ScIrGe [#129] was studied in DFT (r2SCAN), where its 400–700 nm absorption cross section per volume of a sphere in water in the small-particle limit equals 10 μm²/μm³ and its 700–1350 nm absorption cross section per volume of a sphere in water in the small-particle limit equals 6.5 μm²/μm³.
Within r2SCAN+rVV10, K2CrAs2 [#72] is found to have a total magnetic moment per atom of 0.40 μ_B/atom.
Pd3CuZn6 [P21/m] was studied in DFT (r2SCAN), where its principal EFG component Vzz at the Cu site equals -1.22 ×10²¹ V/m², its asymmetry parameter of the electric field gradient at Cu equals 0.08, its Cu quadrupolar coupling magnitude equals 6.47 MHz and its highest ν_NQR(Cu) equals 3.24 MHz.
Within DFT (r2SCAN), La6Pt2Sn [#71] is found to have a mean atoms-in-molecules (AIM) basin volume for La of 29.3 Å³, a mean atoms-in-molecules (AIM) basin volume for Pt of 31.3 Å³ and a mean atoms-in-molecules (AIM) basin volume for Sn of 45.8 Å³.
LuCu6O8Br [#225] was studied in DFT (r2SCAN), where its interband contribution to ε2 at 3 eV equals 4.4 and its interband contribution to ε2 at 5 eV equals 2.0.
Within DFT (r2SCAN), Ni2Pt4Cu5 [#10] is found to have a Ni–Ni nearest-neighbor distance of 2.30 Å, a Ni–Cu nearest-neighbor distance of 2.43 Å, a Cu–Cu nearest-neighbor distance of 2.45 Å, a Ni–Pt nearest-neighbor distance of 2.61 Å and a Pt–Cu nearest-neighbor distance of 2.61 Å.
NbGa2 [Pnma] was studied in DFT (r2SCAN), where its ρλ along the worst axis equals 31.0 ×10⁻¹⁶ Ω m².
Within DFT (r2SCAN), Sc4CuAl12 [Im-3m] is found to have a ħω_p of 3.46 eV, a square root of the mean-square Fermi velocity of 4.97 ×10⁵ m/s and a figure of merit ρ0λ of 22.1 ×10⁻¹⁶ Ω m².
V7Sb3O24 [#1] was studied in r2SCAN+U, where its elastic tensor component C45 equals 0.2 GPa, its elastic tensor component C46 equals -0.6 GPa and its elastic tensor component C56 equals 4.9 GPa.
Within r2SCAN+rVV10, SrAg2PbCl6 [#148] is found to have an Ag–Cl nearest-neighbor distance of 2.69 Å, a Pb–Cl nearest-neighbor distance of 2.88 Å and a Sr–Cl nearest-neighbor distance of 2.88 Å.
Within DFT (r2SCAN), La2Pt3AgAl4 [#115] is found to have an ε1 at 633 nm of -7.8 and a dielectric loss factor ε″ at 633 nm wavelength of 13.
Within DFT (r2SCAN), copper(I) phosphate (Cu3PO4) [#121] is found to have a heat of formation of -1.19 eV per atom.
Within DFT (r2SCAN), YMnIrGe2 [#119] is found to have a largest spin magnetic moment in an atom-centered sphere of 3.51 μB.
Within DFT (r2SCAN), Ti6BSe2 [#189] is found to have an avg. Im ε_inter for λ from 800 to 2500 nm of 40.
The 121Sb Mössbauer spectrum of Zr2Ni4AlSb [P-3m1] was studied in DFT (r2SCAN), where its isomer shift (IS) at the Sb site relative to InSb equals 3.19 mm/s, its electric quadrupole interaction parameter eQV_zz for antimony equals -3.66 mm/s, its principal EFG component Vzz at the Sb site equals 8.34 ×10²¹ V/m² and its asymmetry parameter of the electric field gradient at Sb equals 0.00.
Within r2SCAN+rVV10 shifted to the HSE06 gap, Sr2HfS4 [P21/m] is found to have a direct absorption onset at α = 1 μm⁻¹ of 3.77 eV, a computed onset–gap separation (E_onset − E_gap) of 0.40 eV, a direct absorption onset at α = 10 μm⁻¹ of 4.19 eV, a linear absorption coefficient (direct transitions, 589 nm) of 0.00 per μm and a limiting efficiency of a 0.5-micrometre-thick solar cell based on the direct absorption spectrum of 0.4 %.
Within DFT (r2SCAN), La3RhAg [Cmcm] is found to have a rigidity modulus of 11.0 GPa, a modulus of elasticity of 30.5 GPa, a Poisson coefficient of 0.38, a D_calc of 7.12 g/cm^3, an inverse volume compressibility of 40.4 GPa and an A^U of 1.4.
Within DFT (r2SCAN), CeCoGe [#129] is found to have a Ge 4s orbital occupancy per atom of 1.3, a centroid of the occupied Ge 4s PDOS (EF = 0) of -8.81 eV, a Ge 4p orbital occupancy per atom of 3.0 and a centroid of the occupied Ge 4p PDOS (EF = 0) of -2.71 eV.
Tl2YScS4 [P2/m] was studied in r2SCAN+rVV10, where its ΔE_hull equals 13 meV/atom, its cohesive energy per atom equals 4.86 eV per atom, its D_calc equals 5.73 g/cm^3 and its formation energy per atom including spin-orbit coupling equals -1.621 eV per atom.
Within r2SCAN shifted to the HSE06 gap, Gd3Cu3Sb4 [#220] is found to have a linear absorption coefficient (direct transitions, 589 nm) of 57 per μm and a limiting efficiency of a 0.5-micrometre-thick solar cell based on the direct absorption spectrum of 10.5 %.
Within DFT (r2SCAN), Rb3NaV2O7 [#12] is found to have a heat of formation of -2.46 eV per atom.
Ni8Pt2Zn [#12] was studied in DFT (r2SCAN), where its magnetization equals 0.53 T and its P(EF) equals -65 %.
Within hybrid DFT (HSE06), HoYCBr2 [P3m1] (remark: 4f levels left out) is found to have a computed direct band gap of 1.62 eV.
Rb4PoS [#166] was studied in r2SCAN+rVV10, where its Rb–S nearest-neighbor distance equals 3.30 Å and its Rb–Po nearest-neighbor distance equals 3.63 Å.
C8H16CuIN4S2 [#15] was studied in r2SCAN+rVV10, where its S quadrupolar coupling magnitude equals 35.4 MHz, its highest ν_NQR(S) equals 17.8 MHz, its principal EFG component Vzz at the I site equals 20.6 ×10²¹ V/m², its asymmetry parameter of the electric field gradient at I equals 0.13, its I quadrupolar coupling magnitude equals 343 MHz and its highest ν_NQR(I) equals 103 MHz.
Within r2SCAN+rVV10, YAgTeSe [#4] is found to have a principal EFG component Vzz at the Se site of 9.63 ×10²¹ V/m² and an asymmetry parameter of the electric field gradient at Se of 0.60.
PaS2 [#189] was studied in hybrid DFT (HSE06), where its largest absolute integrated magnetization in any Pa atomic sphere equals 0.89 μB.
Co5Pt [#8] was studied in DFT (r2SCAN), where its magnetization equals 1.61 T and its P(EF) equals -63 %.
Within DFT (r2SCAN), Ba2EuReO6 [#225] is found to have an interband contribution to ε2 at 0.5 eV of 26, an interband contribution to ε2 at 0.75 eV of 15, an interband contribution to ε2 at 1 eV of 0.22, an interband contribution to ε2 at 1.25 eV of 0.01, an interband contribution to ε2 at 1.5 eV of 0.00 and an interband contribution to ε2 at 2 eV of 0.00.
Within DFT (r2SCAN), MgGa2SiAs4 [I-42m] is found to have a bulk/shear modulus ratio of 1.75, a longitudinal elastic wave velocity (vl) of 5.24 km/s, a transverse speed of sound of 2.98 km/s, a Debye-averaged speed of sound of 3.31 km/s, a Debye temperature of 346 K and a lower limit of lattice thermal conductivity of 0.77 W/mK.
Within r2SCAN+U, K2MnF5·H2O [P21/m] is found to have a rigidity modulus of 11.1 GPa, a modulus of elasticity of 28.3 GPa, a Poisson coefficient of 0.27, a D_calc of 2.79 g/cm^3, an inverse volume compressibility of 14.8 GPa and an A^U of 2.9. Measurements on K2MnF5·H2O (P21/m) find a density of 2.75 g/cm³ (flotation).
RbHgMnBr5 [#15] was studied in r2SCAN+U+rVV10, where its Rb 4p orbital occupancy per atom equals 6.0, its band center ε_4p − E_VBM of occupied Rb states equals -9.27 eV, its Hg 5d orbital occupancy per atom equals 10, its band center ε_5d − E_VBM of occupied Hg states equals -5.69 eV, its Mn 3d orbital occupancy per atom equals 5.2 and its band center ε_3d − E_VBM of occupied Mn states equals -2.84 eV.